* rhombohedral Se1 Te1 Zn2 [R3m]: r²SCAN+rVV10 bulk modulus 59 GPa
* monoclinic Ca1 Mg1 Mo2 N4 [P2₁/m]: r²SCAN bulk modulus 218 GPa
* ZnFeMoO4 [Imma]: r²SCAN+U bulk modulus 172 GPa
* β-brass (CuZn) [Pm-3m]: r²SCAN bulk modulus 136 GPa; vs measured: bulk modulus 116.1 GPa (298 K, adiabatic, from single-crystal elastic constants, ultrasonic)
* monoclinic Fe1 S2 V1 [C2/c]: r²SCAN+rVV10 bulk modulus 99 GPa
* rhombohedral O3 Sc1 V1 [R3̄]: r²SCAN bulk modulus 203 GPa
* monoclinic Co3 La2 O7 [P2₁]: r²SCAN bulk modulus 111 GPa
* wurtzite LiBr: r²SCAN+rVV10 bulk modulus 22 GPa; vs measured: LiBr (Fm-3m): bulk modulus 24.3 GPa (piston volume)